gaseous InH2(hmds)⁺ (doublet, cation of: (bis(trimethylsilyl)amido)dihydridoindium) was studied in ωB97X-D3(BJ), where its Hirshfeld charge on the In atom equals 0.60 e, its Hirshfeld charge on each lone H on the central In equals -0.09 e, its Hirshfeld charge on the bis(trimethylsilyl)amido ligand equals 0.58 e, its Hirshfeld spin population on the In atom equals 0.02, its Hirshfeld spin population on each lone H on the central In equals 0.01 and its Hirshfeld spin population on the bis(trimethylsilyl)amido ligand equals 0.96. gaseous In(OAc)2⁻ (singlet, anion of: bis(acetato)indium) was studied in ωB97X-D3(BJ), where its Hirshfeld charge on the In atom equals 0.16 e and its Hirshfeld charge on each acetato ligand equals -0.58 e. gaseous InCl3(NH3)⁺ (doublet, cation of: amminetrichloroindium) was studied in ωB97X-D3(BJ), where its Hirshfeld charge on the In atom equals 0.70 e, its least positive Hirshfeld charge on one Cl atom equals -0.14 e, its most positive Hirshfeld charge on one Cl atom equals 0.02 e, its Hirshfeld charge on the ammine ligand equals 0.40 e, its Hirshfeld spin population on the In atom equals 0.01 and its lowest Hirshfeld spin population on one Cl atom equals 0.00. gaseous InCl(NMe3) (name: chloro(trimethylamine)indium) was studied in ωB97X-D3(BJ), where its Hirshfeld charge on the In atom equals 0.22 e, its Hirshfeld charge on the Cl atom equals -0.39 e and its Hirshfeld charge on the trimethylamine ligand equals 0.17 e. Within ωB97X-D3(BJ), gaseous InMe(NMe2)⁺ (singlet, cation of: (dimethylamido)(methyl)indium) is found to have a Hirshfeld charge on the In atom of 0.92 e, a Hirshfeld charge on the methyl ligand of 0.06 e and a Hirshfeld charge on the dimethylamido ligand of 0.03 e. Within ωB97X-D3(BJ), gaseous In(NCO)2 (name: bis(isocyanato)indium) is found to have a Hirshfeld charge on the In atom of 0.69 e, a Hirshfeld charge on each isocyanato ligand of -0.35 e, a Hirshfeld spin population on the In atom of 0.71 and a Hirshfeld spin population on each isocyanato ligand of 0.15. gaseous InCl2(OtBu)⁻ (doublet, anion of: (tert-butoxo)dichloroindium) was studied in ωB97X-D3(BJ), where its Hirshfeld charge on the In atom equals 0.31 e, its Hirshfeld charge on each Cl atom equals -0.42 e, its Hirshfeld charge on the tert-butoxo ligand equals -0.49 e, its Hirshfeld spin population on the In atom equals 0.72, its Hirshfeld spin population on each Cl atom equals 0.10 and its Hirshfeld spin population on the tert-butoxo ligand equals 0.08. gaseous InHCl⁻ (singlet, anion of: chlorohydridoindium) was studied in ωB97X-D3(BJ), where its Hirshfeld charge on the In atom equals -0.18 e, its Hirshfeld charge on the H atom equals -0.29 e and its Hirshfeld charge on the Cl atom equals -0.54 e. Within ωB97X-D3(BJ), gaseous InMe(NH2)⁻ (singlet, anion of: amido(methyl)indium) (remark: a structure keeps a stray imaginary mode) is found to have a Hirshfeld charge on the In atom of -0.16 e, a Hirshfeld charge on the methyl ligand of -0.42 e and a Hirshfeld charge on the amido ligand of -0.42 e. Within ωB97X-D3(BJ), gaseous In(AsH3) (name: (arsine)indium) is found to have a Hirshfeld charge on the In atom of -0.08 e, a Hirshfeld charge on the arsine ligand of 0.08 e, a Hirshfeld spin population on the In atom of 0.85 and a Hirshfeld spin population on the arsine ligand of 0.15. gaseous InCl(OtBu)⁻ (singlet, anion of: (tert-butoxo)chloroindium) was studied in ωB97X-D3(BJ), where its Hirshfeld charge on the In atom equals 0.06 e, its Hirshfeld charge on the Cl atom equals -0.49 e and its Hirshfeld charge on the tert-butoxo ligand equals -0.56 e. Within ωB97X-D3(BJ), gaseous InHEt2⁻ (doublet, anion of: diethylhydridoindium) is found to have a Hirshfeld charge on the In atom of 0.01 e, a Hirshfeld charge on the lone H on the central In of -0.24 e, a Hirshfeld charge on each ethyl ligand of -0.39 e, a Hirshfeld spin population on the In atom of 0.75, a Hirshfeld spin population on the lone H on the central In of 0.06 and a Hirshfeld spin population on each ethyl ligand of 0.1. gaseous InH3(py) (name: trihydrido(pyridine)indium) was studied in ωB97X-D3(BJ), where its Hirshfeld charge on the In atom equals 0.27 e, its Hirshfeld charge on each lone H on the central In equals -0.18 e and its Hirshfeld charge on the pyridine ligand equals 0.26 e. Within ωB97X-D3(BJ), gaseous InI2⁻ (singlet, anion of: indium diiodide) is found to have a Hirshfeld charge on the In atom of -0.01 e and a Hirshfeld charge on each I atom of -0.49 e. Within ωB97X-D3(BJ), gaseous InCl2(NSi2H6) (name: dichloro(disilylamido)indium) is found to have a Hirshfeld charge on the In atom of 0.70 e, a Hirshfeld charge on each Cl atom of -0.23 e and a Hirshfeld charge on the disilylamido ligand of -0.24 e. gaseous In(OEt)⁻ (doublet, anion of: ethoxoindium) was studied in ωB97X-D3(BJ), where its Hirshfeld charge on the In atom equals -0.43 e, its Hirshfeld charge on the ethoxo ligand equals -0.57 e, its Hirshfeld spin population on the In atom equals 0.91 and its Hirshfeld spin population on the ethoxo ligand equals 0.09. Within ωB97X-D3(BJ), gaseous InF3(PMe3)⁻ (doublet, anion of: trifluoro(trimethylphosphine)indium) is found to have a Hirshfeld charge on the In atom of 0.28 e, a Hirshfeld charge on each F atom of -0.46 e, a Hirshfeld charge on the trimethylphosphine ligand of 0.09 e, a Hirshfeld spin population on the In atom of 0.75, a Hirshfeld spin population on each F atom of 0.08 and a Hirshfeld spin population on the trimethylphosphine ligand of 0.01. gaseous In(tBu)3 (name: tris(tert-butyl)indium) was studied in ωB97X-D3(BJ), where its Hirshfeld charge on the In atom equals 0.52 e and its Hirshfeld charge on each tert-butyl ligand equals -0.17 e. Within ωB97X-D3(BJ), gaseous InMe2(OSiH3)⁻ (doublet, anion of: dimethyl(siloxo)indium) is found to have a Hirshfeld charge on the In atom of 0.22 e, a Hirshfeld charge on each methyl ligand of -0.32 e, a Hirshfeld charge on the siloxo ligand of -0.58 e, a Hirshfeld spin population on the In atom of 0.72, a Hirshfeld spin population on each methyl ligand of 0.11 and a Hirshfeld spin population on the siloxo ligand of 0.06. gaseous InEt2⁺ (singlet, cation of: diethylindium) was studied in ωB97X-D3(BJ), where its Hirshfeld charge on the In atom equals 0.89 e and its Hirshfeld charge on each ethyl ligand equals 0.05 e. gaseous InMeF⁺ (singlet, cation of: fluoro(methyl)indium) was studied in ωB97X-D3(BJ), where its Hirshfeld charge on the In atom equals 1.11 e, its Hirshfeld charge on the methyl ligand equals 0.14 e and its Hirshfeld charge on the F atom equals -0.26 e. Within ωB97X-D3(BJ), gaseous InF2⁻ (singlet, anion of: indium difluoride) is found to have a Hirshfeld charge on the In atom of 0.01 e and a Hirshfeld charge on each F atom of -0.50 e. Within ωB97X-D3(BJ), gaseous InCl3(AsH3)⁺ (doublet, in loosely held pieces, cation of: (arsine)trichloroindium) (remark: DFT may falsely share the charge between the ion's pieces) is found to have a Hirshfeld charge on the In atom of 0.74 e, a least positive Hirshfeld charge on one Cl atom of -0.15 e, a most positive Hirshfeld charge on one Cl atom of -0.09 e, a Hirshfeld spin population on the In atom of 0.01, a lowest Hirshfeld spin population on one Cl atom of 0.00 and a highest Hirshfeld spin population on one Cl atom of 0.23. gaseous InMe(vinyl) (name: methyl(vinyl)indium) was studied in ωB97X-D3(BJ), where its Hirshfeld charge on the In atom equals 0.40 e, its Hirshfeld charge on the methyl ligand equals -0.19 e, its Hirshfeld charge on the vinyl ligand equals -0.21 e, its Hirshfeld spin population on the In atom equals 0.71, its Hirshfeld spin population on the methyl ligand equals 0.15 and its Hirshfeld spin population on the vinyl ligand equals 0.14.